{"compound": "Mg2ScPt3", "space_group": "P4/mmm, no. 123", "method": "DFT-PBEsol", "D(E) averaged from about 0.2 eV below to about 0.2 eV above EF [states/eV per atom]": 0.296}
{"compound": "LiO8", "space_group": "Cm, no. 8", "method": "DFT (r2SCAN)", "remark": "doubtful: the cells may differ in a second way, such as a distortion that only some of them made, so their differences needn't come from the stated change", "D(E) averaged from about 0.2 eV below to about 0.2 eV above EF [states/eV per atom]": 0.269}
{"compound": "Ti3O", "space_group": "Cmcm, no. 63", "method": "optB88-vdW", "D(E) averaged from about 0.2 eV below to about 0.2 eV above EF [states/eV per atom]": 1.373}
{"compound": "Ag2Al", "space_group": "C2/c, no. 15", "method": "DFT (r2SCAN)", "D(E) averaged from about 0.2 eV below to about 0.2 eV above EF [states/eV per atom]": 0.293}